Computed values

Al3BP4 [P63mc] by PET-OMat-S (machine-learned potential) => mixing energy relative to BP and AlP in the P63mc structure 122.0 meV atom⁻¹